{"compound": "Cl/W(110) at a coverage of 3.5 atoms/nm²", "system": "recoil ejection of WCl from the surface, outward normal recoil on the WCl moiety as a whole, bridging ligands shared with neighbours included, surface coordination 10 W-W/2 Cl-W, W 1.91 Å down from the highest atom, 0.85 nm² surface cell, 0 K, 12.74 eV, one trajectory", "method": "r2SCAN molecular dynamics", "normal kinetic energy of WCl at 16.14 fs [eV]": 11.38, "normal kinetic energy of WCl at 33.46 fs [eV]": 9.55, "normal kinetic energy of WCl at 52.17 fs [eV]": 7.51, "normal kinetic energy of WCl at 71.94 fs [eV]": 5.67, "normal kinetic energy of WCl at 94.35 fs [eV]": 4.16, "normal kinetic energy of WCl at 124.47 fs [eV]": 2.72}